Computed values

We ran HSEsol on the (11-20) face of ordered Hg0.5Zn0.5Te (space group No. 160) (t_film = 11.1 Å) and found that its electron affinity χ is 3.9 eV.
We ran PET-OMat-S (machine-learned potential) on neutral silicon on the germanium site (SiGe) in GeSi3C3Sn (space group No. 8) (32-atom cell, chemical potentials of the pure elements) and found that its ΔE_f is -0.2 eV.